First-principles data

orthorhombic WZr2TiN4 (Pmm2) / MS2 / V/N: 10.8 Å3/atom
monoclinic indium niobate (C2/m), on the lattice of GaNbO4 / DFT-r2SCAN / static relative permittivity: 18.4
rhombohedral Cd4ZnSTe4 (R3m), -1% biaxial strain in the (11-20) plane / DFT-PBEsol / lowest zone-centre optic mode frequency (negative when imaginary): 20.94 cm-1
AgBaOH (P4/nmm) / rMGGAC / density of states N(E) averaged over approximately EF ± 0.2 eV: 0.047 states/eV per atom
monoclinic Pb5Se3Te2 (C2/m) / DFT (LDA) / computed minimum direct band gap: 0.522 eV
tetragonal NaHgSbTe4 (I-4) / MACE-MPA-0 (machine-learned potential) (remark: doubtful: it relaxed to a cell whose proportions differ from the given one's by over 8%; without LO-TO splitting) / highest-frequency Γ mode without LO–TO splitting: 182 cm-1
rhombohedral Ga2AlIn2Sb5 (R3m) / TM (remark: doubtful: the cell isn't fully relaxed) / formation energy: -0.03 eV per atom
cubic MnCo2In (Fm-3m) / PBEsol+SOC / density of states N(E) averaged over approximately EF ± 0.2 eV: 1.040 states/eV per atom / maximum site-projected spin moment: 3.025 μB / maximum absolute site-resolved orbital moment m_orb: 0.022 μB
tetragonal Y2FeZnC (P4/mmm), +1.2% uniaxial strain along [110] / DFT-r2SCAN / lowest zone-centre optic mode frequency (negative when imaginary): 56.06 cm-1
triclinic BeCdZn4S2TeSe3 (P1) / DFT-r2SCAN / direction-averaged optical dielectric constant: 6.302 / static refractive index n(0) averaged over directions: 2.510
orthorhombic Cd4S3Se (Pmm2) / r2SCAN+D4 (remark: without LO-TO splitting) / highest-frequency Γ mode without LO–TO splitting: 292 cm-1
tetragonal gallium arsenide (I4mm) / DFT-PBEsol / density of states N(E) averaged over approximately EF ± 0.2 eV: 0.409 states/eV per atom / avg. Fermi velocity vF: 8.583 10⁵ m/s / Drude ħω_p (rms average over x, y and z): 6.886 eV / intraband plasma energy for polarisation parallel to the basal plane: 8.031 eV / unscreened plasma frequency along c: 3.636 eV / orientationally averaged ρλ figure of merit: 10.65 10⁻¹⁶ Ω m²